monoclinic hafnium oxide, Au-on-Hf substitution (Au_Hf), charge 0, spin 1/2, about C1 symmetry, nucleus: Hf with 7 O at 2.04 to 2.25 Å, 3.49 Å from the atom with the most spin by r²SCAN on HSE06 geometries (remark: this charge is never the stable one; the isotropic part lacks core polarization) → ¹⁷⁷Hf Fermi contact hyperfine interaction -6.47 MHz, axial part (A∥ − A_iso)/2 of the ¹⁷⁷Hf hyperfine tensor 0.36 MHz